Calculated properties

## ZnPt5Mg6 (P2/m, no. 10)
r²SCAN results
nearest-neighbour Mg–Pt distance: 2.70 Å
nearest-neighbour Mg–Zn distance: 2.78 Å

## AmLi4As2 (R-3m, no. 166)
r²SCAN results
nearest-neighbour Li–As distance: 2.52 Å
nearest-neighbour Am–As distance: 3.19 Å

## C10H24Cl4CuN4S2 (P-1, no. 2)
r²SCAN+rVV10 results
nearest-neighbour N–H distance: 1.01 Å
nearest-neighbour H–C distance: 1.09 Å
nearest-neighbour N–C distance: 1.32 Å
nearest-neighbour C–S distance: 1.73 Å
nearest-neighbour Cu–Cl distance: 2.26 Å
nearest-neighbour H–Cl distance: 2.28 Å

## CaSbTe2F (P4/nmm)
r²SCAN+rVV10 results
nearest-neighbour Ca–F distance: 2.42 Å
nearest-neighbour Sb–Te distance: 2.76 Å

## SnLa4Ge (P21/m, no. 11)
r²SCAN results
nearest-neighbour La–Ge distance: 3.02 Å
La–La nearest-neighbor distance: 3.15 Å
nearest-neighbour La–Sn distance: 3.31 Å

## ZnPtPd (Cm, no. 8)
r²SCAN results
nearest-neighbour Pt–Zn distance: 2.58 Å
nearest-neighbour Pd–Zn distance: 2.60 Å

## NpCuCl6 (C2/m, no. 12)
r²SCAN+rVV10 results
nearest-neighbour Cu–Cl distance: 2.32 Å
nearest-neighbour Np–Cl distance: 2.53 Å

## Ga3Co2Y (P6/mmm, no. 191)
r²SCAN results
nearest-neighbour Co–Ga distance: 2.48 Å
nearest-neighbour Y–Co distance: 3.01 Å

## MoRhPd (I4mm)
r²SCAN results
nearest-neighbour Mo–Rh distance: 2.65 Å
Pd–Pd nearest-neighbor distance: 2.74 Å

## Ca3CuAl3Ge2 (P-62m)
r²SCAN results
nearest-neighbour Cu–Al distance: 2.71 Å
nearest-neighbour Al–Ge distance: 2.74 Å
nearest-neighbour Ca–Cu distance: 2.92 Å

## MoPaCr2O8 (C2, no. 5)
r²SCAN+U results
nearest-neighbour Cr–O distance: 1.95 Å
nearest-neighbour Mo–O distance: 1.95 Å
nearest-neighbour Pa–O distance: 2.10 Å

## Zr3CuZn3 (Imm2)
r²SCAN results
nearest-neighbour Cu–Zn distance: 2.41 Å
Zn–Zn nearest-neighbor distance: 2.50 Å
nearest-neighbour Zr–Cu distance: 2.85 Å
nearest-neighbour Zr–Zn distance: 2.85 Å

## Cu2MgLa (P63/mmc, no. 194)
r²SCAN results
nearest-neighbour Mg–Cu distance: 2.69 Å
nearest-neighbour La–Cu distance: 2.88 Å

## Pt2Mg5La (Immm, no. 71)
r²SCAN results
nearest-neighbour Mg–Pt distance: 2.67 Å
nearest-neighbour La–Pt distance: 3.14 Å

## Sn3Ni2Sc2 (Cmcm, no. 63)
r²SCAN results
nearest-neighbour Ni–Sn distance: 2.52 Å
nearest-neighbour Sc–Ni distance: 2.73 Å
nearest-neighbour Sc–Sn distance: 3.03 Å

## Au4Mg2CaSr (R-3m, no. 166)
r²SCAN results
nearest-neighbour Mg–Au distance: 2.76 Å
nearest-neighbour Ca–Au distance: 3.02 Å
nearest-neighbour Sr–Au distance: 3.26 Å

## Zn8Co4Y (I4/mmm, no. 139)
r²SCAN results
Co–Co nearest-neighbor distance: 2.43 Å
nearest-neighbour Co–Zn distance: 2.49 Å
nearest-neighbour Y–Zn distance: 2.95 Å

## ZnInAlTe2Se2 (P1)
r²SCAN+rVV10 results
nearest-neighbour Al–Se distance: 2.41 Å
nearest-neighbour Zn–Se distance: 2.48 Å
nearest-neighbour In–Se distance: 2.62 Å
nearest-neighbour Al–Te distance: 2.63 Å

## RhMgGe (P4/nmm, no. 129)
r²SCAN results
nearest-neighbour Rh–Ge distance: 2.51 Å
nearest-neighbour Mg–Ge distance: 2.76 Å

## Ru2LaC2 (Fddd, no. 70)
r²SCAN results
nearest-neighbour Ru–C distance: 2.04 Å
nearest-neighbour La–C distance: 2.91 Å

## ZnLaSi (P-6m2, no. 187)
r²SCAN results
nearest-neighbour Zn–Si distance: 2.43 Å
nearest-neighbour La–Zn distance: 3.29 Å

## VCs2H4F10 (P21/c, no. 14)
r²SCAN+U results
nearest-neighbour H–F distance: 0.96 Å
nearest-neighbour V–F distance: 1.79 Å
nearest-neighbour Cs–F distance: 3.08 Å

## Cs2Se2Cl (C2/m)
r²SCAN+rVV10 results
Se–Se nearest-neighbor distance: 2.50 Å
nearest-neighbour Cs–Cl distance: 3.31 Å

## BaTiP2O8 (P-3m1, no. 164)
r²SCAN results
nearest-neighbour P–O distance: 1.51 Å
nearest-neighbour Ti–O distance: 1.93 Å
nearest-neighbour Ba–O distance: 2.94 Å

## Ni3OF5 (P1, no. 1)
r²SCAN+U results
nearest-neighbour Ni–O distance: 1.93 Å
nearest-neighbour Ni–F distance: 1.99 Å

## Al8YSr3 (R3m, no. 160)
r²SCAN results
Al–Al nearest-neighbor distance: 2.83 Å
nearest-neighbour Y–Al distance: 3.31 Å
nearest-neighbour Sr–Al distance: 3.33 Å

## CuMg3Y3Ge2 (P-62m, no. 189)
r²SCAN results
nearest-neighbour Mg–Cu distance: 2.76 Å
nearest-neighbour Mg–Ge distance: 2.80 Å
nearest-neighbour Y–Cu distance: 2.99 Å

## AlPd6Nb (P4/mmm, no. 123)
r²SCAN results
nearest-neighbour Nb–Pd distance: 2.76 Å
nearest-neighbour Pd–Al distance: 2.76 Å
Pd–Pd nearest-neighbor distance: 2.76 Å

## Li2AcAlO4 (I-42m)
r²SCAN results
nearest-neighbour Al–O distance: 1.78 Å
nearest-neighbour Li–O distance: 2.03 Å
nearest-neighbour Ac–O distance: 2.52 Å

## ZnZr8C4 (I4/m, no. 87)
r²SCAN results
nearest-neighbour Zr–C distance: 2.29 Å
nearest-neighbour Zr–Zn distance: 3.19 Å

## C3H7N3O5 (C2/c)
r²SCAN+rVV10 results
nearest-neighbour H–O distance: 0.97 Å
nearest-neighbour H–N distance: 1.02 Å
nearest-neighbour C–O distance: 1.22 Å

## ScMg6Ag (P4/mmm)
r²SCAN results
nearest-neighbour Mg–Ag distance: 2.94 Å
Mg–Mg nearest-neighbor distance: 2.94 Å
nearest-neighbour Sc–Mg distance: 3.14 Å